Fe(acac)3 adsorbed on α-cristobalite SiO2(101) with 4.9 single silanols per nm², coverage 0.61 per nm², intact / r2SCAN+rVV10 (remark: this method missed its lab check) / adsorption energy (negative if bound) -1.52 eV
Si(OEt)4 adsorbed on a free monolayer of MoS2, coverage 0.72 per nm², intact / HSE06-D3//r2SCAN+rVV10 (remark: not checked against measurements) / adsorption energy (negative if bound) -1.01 eV